Simulation summary

HISS run on near-interface H interstitial in the m-HfO2(001)/a-SiO2 stack, 3.4 Å into the amorphous SiO2 from interface 2, bonded to 1 O at charge +1, bonded to 1 Si at charge -1 (remark: one site in one model; its depth differs with its charge; the same calculation in HSE06 missed its lab check) finished: trap energy above the monoclinic HfO2 valence band, +1/-1 transition = 4.73 eV